Crystal  Symmetry  System  Functional  WF [eV]
Ru2Pt3  R-3m  (10-11) surface, 7.0-Å-thick slab  v2-sregTM  5.25